First-principles data

GGA-PBEsol predicts that CeCs₂I₆ (P3̄m1) has an E_form of -1.58 eV per atom.

BEEF-vdW gives Al₈Cu₅CoNi₂ (Amm2) (remark: doubtful: it includes the strain energy of another functional's geometry) an E_form of -0.36 eV per atom.

mBEEF gives CdPb₂SSe₂ (I4mm) (remark: doubtful: it includes the strain energy of another functional's geometry) an E_form of -0.51 eV per atom.

RPA@r2SCAN predicts that TaV3Pt4 (Fmm2) has an E_form of -0.64 eV per atom.

PET-OMat-S (machine-learned potential) gives KSrRhH6 (F-43m) an E_form of -0.50 eV per atom.

r2SCAN meta-GGA gives Mg2CoRhSi (Pmc21) an E_form of -0.40 eV per atom.

PET-OMAD-S (machine-learned potential) gives GaAl₃Ag₄Se₈ (P1) an E_form of -0.53 eV per atom.

HSE06 hybrid DFT gives HfCa₆Se₆S₂ (I4/mmm) an E_form of -2.10 eV per atom.

MS0 gives a 2D sheet of Ga₂TeSe (C2/m) (1 layer) (remark: doubtful: it includes the strain energy of another functional's geometry) an E_form of -0.44 eV per atom.

r2SCAN meta-GGA predicts that Eu2CN2Cl2 (C2/m) has an E_form of -1.79 eV per atom.

HSE06+D3(BJ) predicts that a 2D sheet of TaZrHfS₆ (Cm) (1 layer) (remark: doubtful: it includes the strain energy of another functional's geometry) has an E_form of -1.46 eV per atom.

PET-OMat-S (machine-learned potential) gives Ga₃NiRh₂Zr₃ (P6̄2m) an E_form of -0.77 eV per atom.

SevenNet-0 (machine-learned potential) gives K5Rb3Th2Se8 (P1) an E_form of -1.44 eV per atom.

PET-MAD-S 1.6 (machine-learned potential) predicts that SnInCu₃Pd₄ (Cm) has an E_form of -0.32 eV per atom.

vdW-DF-C09 gives Pt₃Mo (P6₃/mmc) an E_form of -0.26 eV per atom.

GGA-PBEsol gives Pt₃PdY₆La₄ (P1) an E_form of -0.67 eV per atom.

r2SCAN meta-GGA predicts that Ti₄C₂SbP (P6̄m2) has an E_form of -0.99 eV per atom.

r2SCAN+rVV10 predicts that HgCdOSe (Pca2₁) (remark: doubtful: it includes the strain energy of another functional's geometry) has an E_form of -0.64 eV per atom.

r2SCAN meta-GGA predicts that NaCs₃Te₄ (Immm) has an E_form of -0.99 eV per atom.

HSE06 hybrid DFT predicts that MnInF₃ (Ama2) (remark: not the ground state; doubtful: it includes the strain energy of another functional's geometry) has an E_form of -2.33 eV per atom.

r2SCAN meta-GGA predicts that Ag2HgGeS2Se2 (Fmm2) has an E_form of -0.27 eV per atom.

revTPSS predicts that Ti6Ga2As (P-62m) (remark: doubtful: it includes the strain energy of another functional's geometry) has an E_form of -0.63 eV per atom.

r2SCAN meta-GGA predicts that Fe₄RuZr₅ (P4/mmm) (remark: doubtful) has an E_form of -0.17 eV per atom.

GGA-PBEsol predicts that Cu₄Pt₅ (I4/mmm) has an E_form of -0.09 eV per atom.

SCAN predicts that GaB₅P₆ (P3m1) (remark: doubtful: it includes the strain energy of another functional's geometry) has an E_form of -0.33 eV per atom.

DFT-LDA predicts that AgZn₂Y₃ (P3̄m1) has an E_form of -0.32 eV per atom.

Experimentally, CaSiO3 (P-1) has a formation enthalpy of -378.6 kcal/mol, or -3.284 eV/atom (β (wollastonite), 298 K). SOGGA gives CaSiO₃-walstromite an E_form of -3.05 eV per atom.

HSE06 hybrid DFT gives Ni₂Zr₂Sb (P4/mbm) (remark: doubtful: it includes the strain energy of another functional's geometry) an E_form of -0.65 eV per atom.

HSE06 hybrid DFT predicts that GaBiTeO₆ (P312) has an E_form of -1.34 eV per atom.

GGA-PBEsol gives Al₂In₃P₃Sb₂ (Cm) an E_form of -0.21 eV per atom.

PET-OMat-S (machine-learned potential) predicts that Pt₁₂SiGe₃ (P4̄2m) has an E_form of -0.35 eV per atom.

r2SCAN meta-GGA gives WRhPt (I4mm) an E_form of -0.24 eV per atom.